Task: estimate the HSE06 result for HfTeS (Aem2).
Answer: calculated smallest direct gap 1.10 eV, calculated band-gap energy (incl. SOC) 0.10 eV and calculated smallest same-k valence-to-conduction gap with SOC 0.84 eV

Q: What does r2SCAN+U give for La₂CrSbO₇ (Imma)?
A: The μ0M is 0.24 T.

Task: estimate the r2SCAN+U result for CsBaCr₃F₁₂ (C2/c).
Answer: magnitude of CQ(Ba) 61.1 MHz and highest Ba NQR frequency 30.9 MHz

Task: estimate the r2SCAN+U result for delafossite palladium cobalt oxide (R-3m).
Answer: interband imaginary permittivity ε″ at 3 eV 9.4 and interband imaginary permittivity ε″ at 5 eV 6.3

Q: What does r2SCAN give for TaRh₂Pt₆ (P4₂/mnm)?
A: The calculated bandgap energy is 0.0 eV.

Q: What does r2SCAN give for Pd8Bi2Se (C2/m)?
A: The E_f is -0.2 eV per atom.

Task: estimate the HSE06 result for AgZnCrF₆ (P-31c).
Answer: largest absolute integrated magnetization in any Cr atomic sphere 2.44 Bohr magnetons

Q: What does r2SCAN+rVV10 give for LaAuBi2 (P4/nmm)?
A: The real part of the relative permittivity at 633 nm is -3.5 and the Im(ε) at 633 nm is 26.

Q: What does r2SCAN give for Gd₃Mg₃CuGa₂ (P-62m)?
A: The plasma frequency is 2.33 eV, the RMS Fermi velocity is 3.50 ×10⁵ m/s, the product of resistivity and mean free path is 37.8 ×10⁻¹⁶ Ω m², the min. plasma freq. is 1.48 eV, the largest intraband plasma frequency is 3.45 eV and the ρλ along the most favorable axis is 18.6 ×10⁻¹⁶ Ω m².

Task: estimate the r2SCAN result for La₆Mg₅Ag (Cmmm).
Answer: T_vis of a 10 nm film 30 %, width of the hyperbolic region 0.00 eV and average interband ε₂ between 800 and 2500 nm 32

Q: What does r2SCAN+rVV10 give for CaSn₂S₅ (Pmmn)?
A: The Vzz(Ca) is 2.52 ×10²¹ V/m², the asymmetry parameter η of the Ca EFG tensor is 0.81, the magnitude of CQ(Ca) is 2.49 MHz, the highest Ca NQR frequency is 0.496 MHz, the Vzz(Sn) is -14.0 ×10²¹ V/m² and the asymmetry parameter η of the Sn EFG tensor is 0.95.

Task: estimate the r2SCAN result for CaPuIrO₆ (P-31c).
Answer: electron DOS mass mde 8.3 m0, effective conduction band density of states (300 K) 6e+20 cm⁻³, separation between the lowest conduction band and the next one of the same spin 0.02 eV, hole effective mass 1.3 m0, hole DOS mass mdh 3.2 m0 and NV (300 K) 1.5e+20 cm⁻³

Q: What does r2SCAN+rVV10 give for YRhBi₂ (I4/mmm)?
A: The number of electrons in occupied 4d states per Y atom is 2.0, the band center ε_4d − EF of occupied Y states is -2.68 eV, the number of electrons in occupied 4d states per Rh atom is 8.4, the band center ε_4d − EF of occupied Rh states is -2.65 eV, the number of electrons in occupied 6s states per Bi atom is 1.7 and the band center ε_6s − EF of occupied Bi states is -11.30 eV.

Task: estimate the r2SCAN result for CuS₃O₉ (Cc).
Answer: pressure coefficient of the band gap dE_g/dP 84.3 meV/GPa, calculated volume deformation potential of the band gap aV -3.02 eV, calculated hydrostatic deformation potential of the lowest direct gap (dE/d ln V) -2.63 eV, relative change in magnetic moment per unit volumetric strain, (dM/M)/(dV/V) -0.07 and bulk modulus under hydrostatic loading 35.8 GPa

Task: estimate the r2SCAN result for Ca2Ni4GaGe3 (P-4m2).
Answer: ρλ along the worst axis 19.5 ×10⁻¹⁶ Ω m²

Task: estimate the r2SCAN result for Eu4Re6O19 (I23).
Answer: average QTAIM atomic volume of Eu 17.2 Å³, average QTAIM atomic volume of Re 9.9 Å³ and average QTAIM atomic volume of O 12.8 Å³

Q: What does r2SCAN give for Mg₂Nb₂O₇ (P-1)?
A: The shear modulus of elasticity is 42.2 GPa, the Young's modulus is 109 GPa, the Poisson ratio (ν) is 0.29, the crystal density is 4.12 g/cm3, the bulk modulus under hydrostatic loading is 82.1 GPa and the universal elastic anisotropy index is 0.89.

Task: estimate the r2SCAN+SOC result for Mg₂(SeO₃)F₂ (Pnma).
Answer: spin-orbit-induced spin splitting in the valence band 0.00 meV, coefficient α of the SOC-induced valence-band spin splitting 0.00 eV Å, conduction-band spin splitting Δc 0.00 meV and linear spin-splitting coefficient of the conduction band 0.00 eV Å

Q: What does r2SCAN+U+rVV10 give for Mn₂AtBr₃ (P-3m1)?
A: The largest on-site spin moment (sphere-integrated) is 4.58 Bohr magnetons.

Task: estimate the r2SCAN+rVV10 shifted to the HSE06 gap result for Cs2NaAsBr6 (Fm-3m).
Answer: photon energy hν at the 10 per micron onset of direct absorption 3.56 eV, direct contribution to the absorption coefficient at 589 nm 0.00 per μm and ideal solar cell efficiency for a 0.5 μm thick absorber with direct absorption only 1.4 %

Q: What does r2SCAN give for MoGeSi (P4/nmm)?
A: The bulk modulus B is 185 GPa.

Task: estimate the r2SCAN result for PrCu2Si2 (I4/mmm).
Answer: 11 component of the elastic stiffness tensor in Voigt notation 219 GPa, 12 component of the elastic stiffness tensor in Voigt notation 52.9 GPa, 13 component of the elastic stiffness tensor in Voigt notation 79.3 GPa, 33 component of the elastic stiffness tensor in Voigt notation 199 GPa, 44 component of the elastic stiffness tensor in Voigt notation 95.1 GPa and 66 component of the elastic stiffness tensor in Voigt notation 69.2 GPa

Q: What does r2SCAN give for MnPd₄PtP (P4/mmm)?
A: The μ0M is 0.51 T and the spin polarization of the density of states at the Fermi level is 40 %.

Q: What does r2SCAN give for Sc₄SbAsSe₂ (P2/m) (remark: metallic, and in good metals electrons carry most of the heat)?
A: The K/G is 1.56, the longitudinal acoustic velocity is 5.43 km s⁻¹, the S-wave velocity VS is 3.19 km s⁻¹, the average sound velocity is 3.54 km s⁻¹, the Debye temperature TD is 378 K and the theoretical minimum κL is 0.84 W/(m K).

Q: What does r2SCAN give for Pt4GeSi (P4/mmm)?
A: The number of electrons in occupied 5d states per Pt atom is 9.0, the band center ε_5d − EF of occupied Pt states is -4.06 eV, the number of electrons in occupied 4s states per Ge atom is 1.4, the band center ε_4s − EF of occupied Ge states is -10.16 eV, the number of electrons in occupied 4p states per Ge atom is 2.8 and the band center ε_4p − EF of occupied Ge states is -5.21 eV.

Q: What does r2SCAN+SOC give for half-Heusler lithium zinc antimonide?
A: The spin-orbit splitting energy Δ0 of the valence band is 0.68 eV, the spin-orbit-induced spin splitting in the valence band is 0.00 meV and the conduction-band spin splitting Δc is 0.00 meV.

Task: estimate the r2SCAN result for Pd₃Zn (Pm-3m).
Answer: average QTAIM charge of Pd -0.19 e and average QTAIM charge of Zn 0.58 e

Q: What does r2SCAN shifted to the HSE06 gap give for Sr₅ZrTi₄O₁₅ (P4/mmm)?
A: The ordinary index no at 589 nm (E ⊥ c) is 2.23 and the refractive index along the c axis at 589 nm is 2.25.

Task: estimate the r2SCAN result for LiPdGaO₄ (Imma).
Answer: bulk modulus B 133 GPa

Q: What does r2SCAN give for Ni3Rh3Zn (R-3)?
A: The E_f is -0.1 eV per atom.

Task: estimate the r2SCAN result for Y₂PdCuAl₄ (Amm2).
Answer: interband imaginary permittivity ε″ at 0.5 eV 22, interband imaginary permittivity ε″ at 0.75 eV 24, interband imaginary permittivity ε″ at 1 eV 28, interband imaginary permittivity ε″ at 1.25 eV 37, interband imaginary permittivity ε″ at 1.5 eV 33 and interband imaginary permittivity ε″ at 2 eV 22

Task: estimate the r2SCAN+rVV10 result for LiTlTiTe₃ (P2₁/m).
Answer: nearest-neighbour Li–Te distance 2.68 angstrom, nearest-neighbour Ti–Te distance 2.72 angstrom and nearest-neighbour Tl–Te distance 3.39 angstrom